{"compound": "tetragonal Cu3AgCl4", "space_group": "I-42m", "system": "under biaxial strain of -1.6% in the (001) plane", "method": "GFN1-xTB (tight binding)", "strain energy [meV/atom]": 1.155, "average of the two in-plane principal stresses (tension taken as positive) [GPa]": -0.510}
{"compound": "monoclinic Hg2Cd2Se3Te", "space_group": "Pm", "system": "under biaxial strain of +1.5% in the (100) plane, other dimensions fixed", "method": "PET-OMAD-S+D3(BJ) (machine-learned potential)", "strain energy [meV/atom]": 4.488, "average of the two in-plane principal stresses (tension taken as positive) [GPa]": 1.615}
{"compound": "CoPt2Ni", "space_group": "P2/m", "system": "+2.4% biaxial strain in the (001) plane", "method": "EAM (force field)", "strain energy [meV/atom]": 14.94, "average of the two in-plane principal stresses (tension taken as positive) [GPa]": 7.553}
{"compound": "zinc-blende CdS", "space_group": "F-43m", "system": "+0.5% biaxial strain in the (110) plane", "method": "PET-OMat-S (machine-learned potential)", "strain energy [meV/atom]": 0.358, "average of the two in-plane principal stresses (tension taken as positive) [GPa]": 0.435}
{"compound": "trigonal In4N3As", "space_group": "P3m1", "system": "ε_[0001] = -2.4%, uniaxial", "method": "HISS", "strain energy [meV/atom]": 5.895, "σ (uniaxial, tension positive) [GPa]": -4.285}
{"compound": "rhombohedral KCuCl2", "space_group": "R-3m", "system": "under biaxial strain of +2% in the (0001) plane, other dimensions fixed", "method": "SevenNet-l3i5 (machine-learned potential)", "strain energy [meV/atom]": 1.384, "average of the two in-plane principal stresses (tension taken as positive) [GPa]": 0.273}
{"compound": "MgCu2GeTe4", "space_group": "I-42m", "system": "+4.5% biaxial strain in the (001) plane, other dimensions held", "method": "MACE-MPA-0 (machine-learned potential)", "strain energy [meV/atom]": 32.69, "average of the two in-plane principal stresses (tension taken as positive) [GPa]": 3.608}
{"compound": "monoclinic Cu2CdSnSe3Te", "space_group": "Cm", "system": "under biaxial strain of -1.5% in the (010) plane, other dimensions fixed", "method": "BEEF-vdW", "strain energy [meV/atom]": 4.378, "average of the two in-plane principal stresses (tension taken as positive) [GPa]": -1.689}
{"compound": "rhombohedral MgZnO2", "space_group": "R3m", "system": "under biaxial strain of -1.5% in the (0001) plane, other dimensions fixed", "method": "DFT (PBEsol)", "strain energy [meV/atom]": 6.307, "average of the two in-plane principal stresses (tension taken as positive) [GPa]": -4.997}
{"compound": "Be2Mg2Se3Te", "space_group": "R3m", "system": "+2% uniaxial strain along [1-100], other dimensions held", "method": "r2SCAN meta-GGA", "strain energy [meV/atom]": 2.346, "σ (uniaxial, tension positive) [GPa]": 1.563}
{"compound": "pseudocubic Si3P4", "space_group": "P-43m", "system": "under biaxial strain of -0.75% in the (110) plane", "method": "DFT (PBEsol)", "strain energy [meV/atom]": 1.156, "average of the two in-plane principal stresses (tension taken as positive) [GPa]": -1.348}
{"compound": "tetragonal LiCa2PSe", "space_group": "P4/mmm", "system": "under biaxial strain of -1.5% in the (001) plane", "method": "r2SCAN meta-GGA", "strain energy [meV/atom]": 5.046, "average of the two in-plane principal stresses (tension taken as positive) [GPa]": -2.125}
{"compound": "monoclinic Na2CaHfTe4", "space_group": "P2/m", "system": "under biaxial strain of -0.8% in the (001) plane", "method": "optB88-vdW", "strain energy [meV/atom]": -0.089, "average of the two in-plane principal stresses (tension taken as positive) [GPa]": -0.595}
{"compound": "cubic perovskite CsHgF3", "space_group": "Pm-3m", "system": "-3.6% biaxial strain in the (111) plane", "method": "PBEsol+D3(BJ)", "strain energy [meV/atom]": 7.453, "average of the two in-plane principal stresses (tension taken as positive) [GPa]": -1.814}
{"compound": "monoclinic MgPb2SnS4", "space_group": "P2/m", "system": "ε_[100] = +1.2%, uniaxial", "method": "DFT-LDA", "strain energy [meV/atom]": 0.626, "σ (uniaxial, tension positive) [GPa]": 0.728}
{"compound": "monoclinic Ta3Nb3As3Sb2P", "space_group": "C2", "system": "under biaxial strain of -1.5% in the (001) plane", "method": "PET-MAD-S 1.6+D3(BJ) (machine-learned potential)", "strain energy [meV/atom]": 10.06, "average of the two in-plane principal stresses (tension taken as positive) [GPa]": -6.098}
{"compound": "zinc-blende indium antimonide", "space_group": "F-43m", "system": "ε_[110] = +3.6%, uniaxial", "method": "r2SCAN meta-GGA", "strain energy [meV/atom]": 7.681, "σ (uniaxial, tension positive) [GPa]": 1.959}
{"compound": "Mg2Si", "space_group": "Fm-3m", "system": "+2.4% uniaxial strain along [001], other dimensions held", "method": "r2SCAN meta-GGA", "strain energy [meV/atom]": 4.735, "σ (uniaxial, tension positive) [GPa]": 2.932}
{"compound": "hexagonal diamond Si", "space_group": "P63/mmc", "system": "-0.5% uniaxial strain along [0001]", "method": "modified Tersoff (force field)", "strain energy [meV/atom]": 0.287, "σ (uniaxial, tension positive) [GPa]": -0.920}
{"compound": "TaInS2", "space_group": "P-6m2", "system": "+2.4% uniaxial strain along [0001]", "method": "WC", "remark": "doubtful", "strain energy [meV/atom]": 4.945}
{"compound": "tetragonal magnesium sulfide", "space_group": "P42/mnm", "system": "under biaxial strain of -1% in the (110) plane", "method": "PET-MAD-S 1.6+D3(BJ) (machine-learned potential)", "strain energy [meV/atom]": 1.522, "average of the two in-plane principal stresses (tension taken as positive) [GPa]": -1.012}
{"compound": "Ga4PSb3", "space_group": "Cm", "system": "-0.8% biaxial strain in the (001) plane", "method": "HSE06 hybrid DFT", "strain energy [meV/atom]": 1.265, "average of the two in-plane principal stresses (tension taken as positive) [GPa]": -0.963}
{"compound": "rhombohedral Sc2PbTiO6", "space_group": "R3", "system": "under biaxial strain of +3.6% in the (0001) plane, other dimensions fixed", "method": "MACE-MPA-0 (machine-learned potential)", "strain energy [meV/atom]": 33.97, "average of the two in-plane principal stresses (tension taken as positive) [GPa]": 10.91}
{"compound": "rhombohedral Sn5S2Se2Te", "space_group": "R3m", "system": "under biaxial strain of -2.4% in the (10-10) plane", "method": "DFT (PBEsol)", "strain energy [meV/atom]": 7.976, "average of the two in-plane principal stresses (tension taken as positive) [GPa]": -2.050}